With r2SCAN+U, we obtain for La2NiCoO6 in #148 a vibrational contribution to the free energy at 50 K of 58 meV per atom, a vibrational contribution to the free energy at 100 K of 56 meV per atom, a vibrational contribution to the free energy at 200 K of 46 meV per atom, a vibrational contribution to the free energy at 298 K of 28 meV per atom, a vibrational contribution to the free energy at 600 K of -65 meV per atom and a vibrational contribution to the free energy at 1000 K of -245 meV per atom.
Calculations on Pb2(BO3)Br in #150 with r²SCAN yield a vibrational contribution to the free energy at 50 K of 64 meV per atom, a vibrational contribution to the free energy at 100 K of 59 meV per atom, a vibrational contribution to the free energy at 200 K of 39 meV per atom, a vibrational contribution to the free energy at 298 K of 11 meV per atom, a vibrational contribution to the free energy at 600 K of -112 meV per atom and a vibrational contribution to the free energy at 1000 K of -329 meV per atom.
With r2SCAN+rVV10, we obtain for BaIn2Te4 in #125 a vibrational contribution to the free energy at 50 K of 16 meV per atom, a vibrational contribution to the free energy at 100 K of 8 meV per atom, a vibrational contribution to the free energy at 200 K of -24 meV per atom, a vibrational contribution to the free energy at 298 K of -68 meV per atom, a vibrational contribution to the free energy at 600 K of -247 meV per atom and a vibrational contribution to the free energy at 1000 K of -545 meV per atom.
Calculations on CoPO4 in C2221 with r2SCAN+U yield a vibrational contribution to the free energy at 50 K of 88 meV per atom, a vibrational contribution to the free energy at 100 K of 85 meV per atom, a vibrational contribution to the free energy at 200 K of 75 meV per atom, a vibrational contribution to the free energy at 298 K of 59 meV per atom, a vibrational contribution to the free energy at 600 K of -23 meV per atom and a vibrational contribution to the free energy at 1000 K of -184 meV per atom.